crystal & space group & system & theory & computed gap between filled and empty levels [eV] \\
\hline
triclinic Mg$_5$CrSi$_6$O$_{18}$ & P$\bar{1}$ & middle dopant–dopant configuration & r2SCAN+rVV10 & 1.190 \\